Heusler SnCo2Mn
functional: AM05
electronic DOS in a window of about ±0.4 eV centered on the Fermi energy: 0.514 states/eV per atom
spin polarisation of the electronic states near the Fermi level: 33.76 %
largest atomic spin magnetic moment: 3.153 μB
experiment: ordered moment = 3.6 μB (L2_1, for Mn)

Ca8PtIn2 [P-1], Sn substituting for In, 1 in 6
functional: HSE06
electronic DOS in a window of about ±0.4 eV centered on the Fermi energy: 0.537 states/eV per atom

Zr4Hf3N7 [C2/m], neutral C_i center, 42-atom cell
functional: PBEsol
electronic DOS in a window of about ±0.4 eV centered on the Fermi energy: 0.292 states/eV per atom

NbSiC2 [Pmn21]
functional: PBEsol
electronic DOS in a window of about ±0.4 eV centered on the Fermi energy: 0.446 states/eV per atom

Pd2Li [Fd-3m]
functional: MS-PBEl
electronic DOS in a window of about ±0.4 eV centered on the Fermi energy: 0.408 states/eV per atom

AlMo3W2N6 [P3m1], neutral V_Mo center (site 3 of 3), 48-atom cell
functional: HSE06
electronic DOS in a window of about ±0.4 eV centered on the Fermi energy: 0.406 states/eV per atom

SnNiIn [F-43m]
functional: SCAN
electronic DOS in a window of about ±0.4 eV centered on the Fermi energy: 0.359 states/eV per atom

Ga2InN2As [P3m1], neutral In_As center, 24-atom cell
functional: HSE06
electronic DOS in a window of about ±0.4 eV centered on the Fermi energy: 0.066 states/eV per atom